Simulation summary

We ran r2SCAN on MgNiZn10 (Imm2) (at the lattice parameters of NiPdZn10) and found that its ⟨dNN⟩ is 2.563 angstrom and its avg. NN distance at the Mg site (12 neighbors) is 2.728 angstrom.